According to r2SCAN+rVV10, Zr5Mo2 (I4/mmm) has a volume per atom of 20.6 Å³ per atom. At the rSCAN level, Ti₇Te (Fm3̄m) shows a volume per atom of 17.3 Å³ per atom.